First-principles data

H-covered Si(110), reaction GeH4(g) + H* → GeH3* + H2(g) (exchange with a surface group; the molecule's Ge atom gives one of its own H atoms to the leaving group, and takes the surface's) at a surface Si atom, 1.25 nm² cell
functional: rev-vdW-DF2//r²SCAN+rVV10
remark: not checked against measurements
transition-state energy relative to the adsorbed state: 1.93 eV
E_TS − E(separated reactants): 1.78 eV
reverse activation barrier measured from the adsorbed final state: 2.07 eV
overall kinetic barrier for reaction and desorption (largest cumulative climb between any state and a later one): 1.93 eV

hydroxylated α-cristobalite SiO2(101) with 4.9 single silanols per nm², reaction La-O-H* + HfCl4 → La-O-HfCl3* + HCl (next cycle's ligand exchange; following O-H* + LaCp3 → O-La(C5H5)2* + CpH and then O-La(C5H5)2* + H2O → O-La(C5H5)(OH)* + CpH and then O-La(C5H5)(OH)* + H2O → O-La(OH)2* + CpH; the grafted La is bonded to two O and two OH of the surface), 1.63 nm² supercell
functional: ωB97M-V//r²SCAN+rVV10
remark: r2SCAN+rVV10 missed its lab check on barriers; a higher saddle may lie on the way; a lower path may exist; other bonds change too; the reference surface relaxed to a lower form
transition-state energy relative to the adsorbed state: 2.13 eV
E_TS − E(separated reactants): -0.63 eV
reverse activation barrier measured from the adsorbed final state: 0.04 eV
overall kinetic barrier for reaction and desorption (largest cumulative climb between any state and a later one): 2.50 eV